First-principles data

orthorhombic Mg2CdSe2Te (Cmc2_1, No. 36), -3% uniaxial strain along [100], other dimensions held | PBEsol | ΔE vs. the undeformed cell 5.320 meV atom⁻¹ | applied uniaxial stress (σ > 0 for tension) -2.005 GPa
rhombohedral Li2CdSnBr6 (R3, No. 146), -0.75% biaxial strain in the (10-10) plane | PBEsol | ΔE vs. the undeformed cell 0.355 meV atom⁻¹ | average in-plane stress (σxx + σyy)/2 (tensile > 0) -0.285 GPa
tetragonal KCuO (I4/mmm, No. 139), +3% biaxial strain in the (001) plane, other dimensions held | PBEsol | ΔE vs. the undeformed cell 8.777 meV atom⁻¹ | average in-plane stress (σxx + σyy)/2 (tensile > 0) 2.232 GPa
tetragonal Ag2CdSiSe4 (I-42m, No. 121), +1% uniaxial strain along [001] | r²SCAN | ΔE vs. the undeformed cell 0.246 meV atom⁻¹ | applied uniaxial stress (σ > 0 for tension) 0.310 GPa
rhombohedral SrThBr6 (R-3, No. 148), -1% biaxial strain in the (0001) plane | PBEsol | ΔE vs. the undeformed cell 0.366 meV atom⁻¹ | average in-plane stress (σxx + σyy)/2 (tensile > 0) -0.166 GPa
monoclinic Sr2ZnO2Br2 (C2/m, No. 12), -0.5% biaxial strain in the (100) plane | PBEsol | ΔE vs. the undeformed cell 0.226 meV atom⁻¹ | average in-plane stress (σxx + σyy)/2 (tensile > 0) -0.343 GPa
trigonal SnGe12Si3 (P3m1, No. 156), -3% biaxial strain in the (0001) plane | PET-MAD-S 1.6 (machine-learned potential) | ΔE vs. the undeformed cell 20.35 meV atom⁻¹ | average in-plane stress (σxx + σyy)/2 (tensile > 0) -4.963 GPa
hexagonal diamond Si (P63/mmc), -1.5% biaxial strain in the (0001) plane | SCC-DFTB (tight binding) | ΔE vs. the undeformed cell 6.582 meV atom⁻¹ | average in-plane stress (σxx + σyy)/2 (tensile > 0) -3.523 GPa